DFT results

| formula | case | theory | remark | result |
|---|---|---|---|---|
| Be-doped AlP (F-43m, 7.6×10²⁰ cm⁻³, 3.12% of Al sites substituted) | periodic array of neutral dopants, at the undoped r2SCAN lattice, no spin-orbit coupling | r2SCAN | the same calculation in HSE06 missed its lab check | calculated shift in bandgap energy from the undoped to the doped crystal (host-like band edges) -0.017 eV |
| In2O3 (Ia-3) with Ce on 6.25% of the In sites (1.9×10²¹ cm⁻³) | periodic array of neutral dopants, site beside 6 O, at the undoped r2SCAN lattice, site symmetry 2, no spin-orbit coupling | LAK on r²SCAN geometries | the same calculation in HSE06 missed its lab check; another form is close in energy, and other methods may prefer it; dopant states pin the Fermi level, so the carrier count is an estimate | calculated shift in bandgap energy from the undoped to the doped crystal (host-like band edges) 0.293 eV |
| ZnO:Bi (P6₃mc) with [Bi] = 5.9×10²⁰ cm⁻³ (1.39% of Zn sites) | periodic array of neutral dopants, at the undoped r2SCAN lattice, no spin-orbit coupling | LAK on r²SCAN geometries | the same calculation in HSE06 missed its lab check | calculated shift in bandgap energy from the undoped to the doped crystal (host-like band edges) 0.183 eV |
| titanium-doped α-Ga$_{2}$O$_{3}$ (R-3c), 3.12% Ga-site substitution, 1.3×10²¹ cm⁻³ | periodic array of neutral dopants, at the undoped r2SCAN lattice, site symmetry 1, no spin-orbit coupling | HSE06 on r²SCAN geometries | this method missed its lab check; another form is close in energy, and other methods may prefer it; other states lie between the host-like edges | calculated shift in bandgap energy from the undoped to the doped crystal (host-like band edges) 0.119 eV |
| substitutionally doped 2H-WSe$_{2}$ (P63/mmc, O on Se, site fraction 6.25%, N_O = 2.0×10²¹ cm⁻³) | bulk layered crystal, periodic array of neutral dopants, at the undoped r2SCAN+rVV10 lattice, no spin-orbit coupling | TASK on r²SCAN+rVV10 geometries | the same calculation in HSE06 missed its lab check; other states lie between the host-like edges | calculated shift in bandgap energy from the undoped to the doped crystal (host-like band edges) -0.059 eV |
| C-doped BP (F-43m, 6.7×10²⁰ cm⁻³, 1.56% of P sites substituted) | periodic array of neutral dopants, at the undoped r2SCAN lattice, no spin-orbit coupling | TASK on r²SCAN geometries | the same calculation in HSE06 missed its lab check | calculated shift in bandgap energy from the undoped to the doped crystal (host-like band edges) -0.014 eV |
| Ge:Zn (Fd-3m, [Zn] = 3.4×10²⁰ cm⁻³, 0.781% of Ge sites) | periodic array of neutral dopants, at the undoped r2SCAN lattice, no spin-orbit coupling, conduction band edge taken at L | TASK on r²SCAN geometries | the same calculation in HSE06 missed its lab check; the band edge that is followed isn't the host's outermost in this method | calculated shift in bandgap energy from the undoped to the doped crystal (host-like band edges) -0.097 eV |
| Cd-doped GaP (F-43m, 6.25% of Ga sites substituted, 1.5×10²¹ cm⁻³) | periodic array of neutral dopants, at the undoped r2SCAN lattice, no spin-orbit coupling | TASK on r²SCAN geometries | the same calculation in HSE06 missed its lab check | calculated shift in bandgap energy from the undoped to the doped crystal (host-like band edges) -0.075 eV |
| N-doped ZnSe (F-43m, 6.9×10²⁰ cm⁻³, 3.12% of Se sites substituted) | periodic array of neutral dopants, at the undoped r2SCAN lattice, no spin-orbit coupling | r2SCAN | the same calculation in HSE06 missed its lab check | calculated shift in bandgap energy from the undoped to the doped crystal (host-like band edges) -0.142 eV |
| substitutionally doped 2H-MoS$_{2}$ (P63/mmc, Sb on S, site fraction 6.25%, N_Sb = 2.3×10²¹ cm⁻³) | bulk layered crystal, periodic array of neutral dopants, at the undoped r2SCAN+rVV10 lattice, no spin-orbit coupling | TASK on r²SCAN+rVV10 geometries | not checked against measurements; the band edge that is followed isn't the host's outermost in this method; its carriers are neither clearly free nor bound | calculated shift in bandgap energy from the undoped to the doped crystal (host-like band edges) -0.210 eV |
| oxygen-doped GaAlAs$_{2}$ (P-4m2) containing 3.4×10²⁰ cm⁻³ of substitutional O_As (1.56% of that sublattice) | ordered alloy, periodic array of neutral dopants, at the undoped r2SCAN lattice, site symmetry mm2, no spin-orbit coupling | LAK on r²SCAN geometries | not checked against measurements; another form is close in energy, and other methods may prefer it; other states lie between the host-like edges | calculated shift in bandgap energy from the undoped to the doped crystal (host-like band edges) 0.092 eV |
| Sn-doped GaAs (F-43m, 6.9×10²⁰ cm⁻³, 3.12% of As sites substituted) | periodic array of neutral dopants, at the undoped r2SCAN lattice, no spin-orbit coupling | r2SCAN | the same calculation in HSE06 missed its lab check | calculated shift in bandgap energy from the undoped to the doped crystal (host-like band edges) -0.152 eV |
| BN in the cubic F-43m structure with 6.25% of the B atoms replaced by Mg (5.3×10²¹ cm⁻³) | periodic array of neutral dopants, at the undoped r2SCAN lattice, no spin-orbit coupling | TASK on r²SCAN geometries | the same calculation in HSE06 missed its lab check | calculated shift in bandgap energy from the undoped to the doped crystal (host-like band edges) -0.218 eV |
| O-doped GaP (F-43m, 6.25% of P sites substituted, 1.5×10²¹ cm⁻³) | periodic array of neutral dopants, at the undoped r2SCAN lattice, no spin-orbit coupling | r2SCAN | not checked against measurements | calculated shift in bandgap energy from the undoped to the doped crystal (host-like band edges) 0.248 eV |
| AlAs (F-43m) with O on 3.12% of the As sites (6.8×10²⁰ cm⁻³) | periodic array of neutral dopants, at the undoped r2SCAN lattice, site symmetry 3m, no spin-orbit coupling | HSE06 on r²SCAN geometries | not checked against measurements; other states lie between the host-like edges | calculated shift in bandgap energy from the undoped to the doped crystal (host-like band edges) 0.089 eV; calculated minimum filled-to-empty band gap E$_{gap}$ of the doped material across the Brillouin-zone sampling points 0.527 eV |
| 4H-SiC (P63mc) with Ti on 1.56% of the Si sites (7.6×10²⁰ cm⁻³) | periodic array of neutral dopants, site beside 4 C (quasi-cubic), at the undoped r2SCAN lattice, site symmetry 3m, no spin-orbit coupling | LAK on r²SCAN geometries | the same calculation in HSE06 missed its lab check; another form is close in energy, and other methods may prefer it | calculated shift in bandgap energy from the undoped to the doped crystal (host-like band edges) -0.032 eV |